Calculated properties

Within r²SCAN, In_Pb in tetragonal lead titanium oxide (x_In = 16.7%) is found to have a theoretical widest DOS gap near the Fermi level EF of 1.015 eV and a theoretical energy separation between the highest filled and lowest empty states of 0.713 eV.